NH adsorbed on Si-terminated CoSi2(111) precovered with 16.1 Si per nm², 1.12 nm² cell; rev-vdW-DF2; minimum bond length from adsorbed-species nitrogen to surface silicon: 1.70 Å; d_N–H of the adsorbed species: 1.02 Å
ZrCp(NMe2)3 adsorbed on bare NiSi(010), in the setting Pnma, whose b is the shortest axis, coverage 0.44 per nm², intact; rev-vdW-DF2 (remark: the thin slab distorts; the surface is metastable, as it has a lower form); min. d(N–Si), adsorbate N to surface Si: 1.93 Å